{"formula": "Ru2TaSb", "sg": "I4/mmm", "xc": "r²SCAN", "formation enthalpy [eV per atom]": -0.22}
{"formula": "TaIr3Ge4", "sg": "Pm", "case": "spin polarization neglected", "xc": "r²SCAN", "formation enthalpy [eV per atom]": -0.27}
{"formula": "CsNd2Te6", "sg": "I4/mmm", "xc": "r2SCAN+rVV10", "formation enthalpy [eV per atom]": -1.26}
{"formula": "lead hexafluorozirconate", "sg": "Cmme", "xc": "r²SCAN", "formation enthalpy [eV per atom]": -3.53}